Ra2HoAsO6 in Fm-3m; DFT (r2SCAN); V/N: 14.2 Å³ per atom
Hf4NbC5 in R-3m; DFT (r2SCAN); rigidity modulus: 204 GPa; Young modulus: 484 GPa
Ti2VO4 in C2/m; hybrid DFT (HSE06); calculated bandgap: 2.09 eV
Co8Pt in I4/mmm; r²SCAN+rVV10; V/N: 11.3 Å³ per atom
rock-salt strontia in Fm-3m; r²SCAN+rVV10; ρ: 5.07 g/cm^3; energy relative to competing phases: -847 meV atom⁻¹; cohesive energy: 5.44 eV per atom [experimental value: density = 5.1 g/cm³ (cubic, 298 K), cohesive energy = 240 kcal/mol]
HfZrAu2Ga2 in P-6m2; r²SCAN+rVV10; bulk elastic modulus: 147 GPa
CaTi2SnO6 in Amm2; HSE06 with spin-orbit coupling where it matters, at 300 K; n-type DOS effective mass md* at the HSE06 level: 2.54 m₀
MgAuSb in F-43m; RPBE (remark: −2.98 eV on another face); energy of adsorption of H minus that of OOH using the Hammer–Hansen–Nørskov revised PBE (RPBE) functional: -2.46 eV
PbSb2O6-type SrSb2O6 in P-31m; hybrid DFT (HSE06); calculated minimum vertical gap between the valence and conduction bands: 5.02 eV
Zr6O in P-31c; RPBE; RPBE ΔE_ads(*H): -0.994 eV
Pb3GeO5 in P21; hybrid DFT (HSE06); calculated minimum vertical gap between the valence and conduction bands: 3.48 eV; calculated E_gap with SO coupling: 3.15 eV; ρ: 7.97 g/cm^3; energy relative to competing phases: 4 meV atom⁻¹
Cs2SrTe2 in P21/c, ISPIN = 1; DFT (r2SCAN); calculated bandgap: 2.75 eV
Ti3CdC2 MAX phase; DFT (r2SCAN); ρ: 5.81 g/cm^3; energy relative to competing phases: -8 meV atom⁻¹; cohesive energy: 5.84 eV per atom; total DOS at the Fermi energy: 0.34 per eV per atom
α-titanium (10-11) surface in P63/mmc; the study of adsorption in HSE06+D4 (starting from r²SCAN's structures); adsorption energy ΔE_H calculated with HSE06+D4: -1.48 eV; HSE06-D4 adsorption energy of OH: -2.95 eV; E_ads(H) − E_ads(OH) (HSE06+D4): 1.47 eV
Mg14GaAl in P-6m2; DFT (r2SCAN); rigidity modulus: 22 GPa; Young modulus: 56 GPa
Bi11AsF36 in C2; r²SCAN0; ρ: 8.20 g/cm^3; energy relative to competing phases: 43 meV atom⁻¹
NiCuBi2 (10-10) surface in P-3m1, ISPIN = 1; DFT (r2SCAN); work function Φ: 4.22 eV
Cd3GaSbTe3 in R3m, (10-11) surface; r²SCAN+rVV10; surface energy: 0.46 J m-2
LuTiTaO6 in P21/c, (120) surface; DFT (r2SCAN); surface energy: 1.34 J m-2
Ta4Fe2N (311) surface in Fd-3m; DFT (r2SCAN); surface energy: 3.04 J m-2
KLiF2 in P4/nmm; hybrid DFT (HSE06); calculated bandgap: 9.05 eV
Bi4As2S3 in P-3m1; r²SCAN+rVV10; ρ: 7.37 g/cm^3; energy relative to competing phases: 39 meV atom⁻¹; cohesive energy: 3.07 eV per atom; total DOS at the Fermi energy: 0.07 per eV per atom
GaAl3Sb4 in P-43m; DFT (r2SCAN); ρ: 4.52 g/cm^3; energy relative to competing phases: 2 meV atom⁻¹; cohesive energy: 3.23 eV per atom
MgTi5O10 in P21; r²SCAN+U; rigidity modulus: 75 GPa; Young modulus: 197 GPa